Pd12In3Bi in P4/mmm by r²SCAN → average Pd Bader charge -0.27 e, average In Bader charge 0.85 e, average Bi Bader charge 0.72 e
orthorhombic Sr2ScGeSe5 in Cmc2_1 by r²SCAN+rVV10 → average Sr Bader charge 1.53 e, average Sc Bader charge 1.80 e, average Ge Bader charge 0.81 e, average Se Bader charge -1.14 e
Y6Pt2C in P21/c by r²SCAN → average Y Bader charge 1.39 e, average Pt Bader charge -2.97 e, average C Bader charge -2.36 e
monoclinic MgCu2Au8 in C2/m by r²SCAN → average Mg Bader charge 1.66 e, average Cu Bader charge 0.40 e, average Au Bader charge -0.31 e
Nb14IrGa in Cmmm by r²SCAN → average Nb Bader charge 0.19 e, average Ir Bader charge -1.90 e, average Ga Bader charge -0.74 e
trigonal K3Ag2PbCl9 in P-3m1 by r²SCAN+rVV10 → average K Bader charge 0.91 e, average Ag Bader charge 0.78 e, average Pb Bader charge 1.45 e, average Cl Bader charge -0.64 e
monoclinic SnN2Te2 in C2/m by r²SCAN+rVV10 → average Sn Bader charge 0.91 e, average N Bader charge -0.02 e, average Te Bader charge -0.44 e
monoclinic InGeF3 in P2_1 by r²SCAN+rVV10 → average In Bader charge 0.90 e, average Ge Bader charge 1.48 e, average F Bader charge -0.79 e
Ni2SnSe3 in R-3m by r²SCAN+rVV10 → average Ni Bader charge 0.28 e, average Sn Bader charge 0.70 e, average Se Bader charge -0.42 e
monoclinic Sc6P3TeS2 in C2/m by r²SCAN → average Sc Bader charge 1.66 e, average P Bader charge -1.90 e, average Te Bader charge -1.28 e, average S Bader charge -1.50 e
monoclinic Tl4S3 in P2_1/c by r²SCAN+rVV10 → average Tl Bader charge 0.65 e, average S Bader charge -0.86 e
monoclinic Gd2Cu(SeO3)4 in P2_1/c by r²SCAN+U → average Gd Bader charge 2.30 e, average Cu Bader charge 1.22 e, average Se Bader charge 2.08 e, average O Bader charge -1.18 e
rhombohedral HfNb3(PO4)6 in R3 by r²SCAN → average Hf Bader charge 2.87 e, average Nb Bader charge 2.92 e, average P Bader charge 3.92 e, average O Bader charge -1.47 e
Ruddlesden–Popper Li2CaTa2O7 in Pnma by r²SCAN → average Li Bader charge 0.90 e, average Ca Bader charge 1.61 e, average Ta Bader charge 3.02 e, average O Bader charge -1.35 e
monoclinic Ag2RuF8 in C2/m by r²SCAN → average Ag Bader charge 1.11 e, average Ru Bader charge 2.51 e, average F Bader charge -0.59 e
rhombohedral Mn4Rh8Ga3Ge in R-3m by r²SCAN → average Mn Bader charge 0.87 e, average Rh Bader charge -0.68 e, average Ga Bader charge 0.54 e, average Ge Bader charge 0.36 e
orthorhombic La6BiAs4 in Cmcm by r²SCAN+rVV10 → average La Bader charge 1.47 e, average Bi Bader charge -1.71 e, average As Bader charge -1.78 e
La3Au2Ge2 in C2/m by r²SCAN → average La Bader charge 1.50 e, average Au Bader charge -1.07 e, average Ge Bader charge -1.17 e
hexagonal Ca5La in P-6m2 by r²SCAN → average La Bader charge -1.48 e
AgSbF6 in P-31c by r²SCAN → average Ag Bader charge 0.88 e, average Sb Bader charge 3.39 e, average F Bader charge -0.71 e
monoclinic SrP2 in P2_1/m by r²SCAN → average Sr Bader charge 1.41 e, average P Bader charge -0.70 e
orthorhombic silver gallium sulfide in Pmn2_1 by r²SCAN → average Ag Bader charge 0.44 e, average Ga Bader charge 1.29 e, average S Bader charge -0.86 e
tetragonal V4MoSn in P4/mmm by r²SCAN → average V Bader charge 0.35 e, average Mo Bader charge -0.65 e, average Sn Bader charge -0.75 e
trigonal ZnSnTeO6 in P321 by r²SCAN → average Zn Bader charge 1.45 e, average Sn Bader charge 2.61 e, average Te Bader charge 3.45 e, average O Bader charge -1.25 e